Simulation summary

## amorphous InGaZnO4 (a-InGaZnO4), O atom (bonded to 1 In and 3 Zn; 2.98 Å from the defect) at an O vacancy (charge +2; the missing O was bonded to 1 Ga and 2 Zn; nearest metals Zn at 2.0 Å, Zn at 2.0 Å, Ga at 2.6 Å, Ga at 2.9 Å and In at 3.7 Å)
r2SCAN meta-GGA results
remark: such values missed their lab check; a learned potential made the glass; includes a lasting rearrangement of the glass
¹⁷O quadrupolar coupling constant C_Q: -3.05 MHz
asymmetry parameter of the nuclear quadrupole interaction: 0.38